DFT results

r2SCAN + one-dimensional multiphonon theory with HSE06 coupling gives P on N's site in beta-Si3N4 [P63/m] (on the N site with 3 Si neighbours at a mean 1.74 Å, net spin 1 μB at charge -1 and 0 μB at charge -2, in a metastable form at charge -1) (remark: one charge is never the lowest (negative U); depends on where the coupling is taken; such values missed their lab check badly, and real capture can be far faster) an electron trapping cross-section at 300 K, direct multiphonon mechanism, trap charge -1 before capture of 3.3e-18 cm².
HISS + one-dimensional multiphonon theory with HSE06 coupling predicts that C-site Be in 4H-CSi (on the quasi-cubic site of C, net spin 0 μB at charge +4 and 1 μB at charge +3) (remark: it has rearranged away from the named sites; an unsure charge correction; the repulsion is overstated; such values missed their lab check badly, and real capture can be far faster) has a hole-capture cross section of the +3 charge state at 300 K, direct multiphonon process of 1.2e-22 cm².
DD-r2SCAN + one-dimensional multiphonon theory with HSE06 coupling gives Nb on Hf's site next to a vacancy of O in monoclinic HfO2 [P21/c] (on the O site with 4 Hf neighbours at a mean 2.20 Å, net spin 1 μB at charge 0 and 2 μB at charge -1) (remark: such values missed their lab check badly, and real capture can be far faster) an electron trapping cross-section at 300 K, direct multiphonon mechanism, trap charge 0 before capture of 7.2e-18 cm².
r2SCAN + one-dimensional multiphonon theory with HSE06 coupling gives interstitial Zr in diamond cubic Si [Fd-3m] (net spin 2 μB at charge +2 and 3 μB at charge +1) (remark: the spin is unsure; other routes probably dominate; such values missed their lab check badly, and real capture can be far faster) a hole-capture cross section of the +1 charge state at 300 K, direct multiphonon process of 6.1e-18 cm².